1. ZnSe in P4₂/mnm: revTPSS strong optical absorption onset E_onset at 10 μm⁻¹ 3.157 eV, refractive index at a wavelength of 193 nm 2.365, imaginary part of the refractive index at 193 nm 2.002 [measured: ZnSe (cubic, F-43m): refractive index 2.6 (single crystal, at 633 nm)]